DFT results

| crystal | case | functional | d(Zr_ads–W_surf), shortest [angstrom] | d(N_ads–W_surf), shortest [angstrom] | largest Zr-N bond stretch on adsorption [%] | net Bader charge of the adsorbed molecule [e] |
|---|---|---|---|---|---|---|
| bare W(110) surface | tetrakis(dimethylamido)zirconium adsorbed, in-plane cell area 1.13 nm² | r2SCAN+rVV10 | 2.99 | 2.27 | 8 | -0.42 |